Simulation summary

amorphous Ga-Zn oxide (Ga:Zn = 2:1), Ga atom (bonded to 4 O; 3.96 Å from the defect) at interstitial H (charge -1; as a hydroxyl; nearest metals Ga at 2.4 Å, Ga at 2.4 Å, Ga at 2.6 Å, Ga at 2.9 Å and Ga at 3.0 Å)
functional: r2SCAN
remark: such values missed their lab check; a learned potential made the glass; metals trap two of the electrons; includes a lasting rearrangement of the glass
C_Q(⁷¹Ga): 8.6 MHz
electric-field-gradient (EFG) asymmetry η: 0.46